Simulation summary

- CrCoSi in Pnma: DFT-r2SCAN mean combined spin moment of each Cr atom and the polarization it induces 2.8 Bohr magnetons, mean combined spin moment of each Co atom and the polarization it induces 0.25 Bohr magnetons
- GaAlP2 in I-42d: DFT-r2SCAN electron mass m* in the basal (ab) plane 0.37 mₑ, electron effective mass along c 0.40 mₑ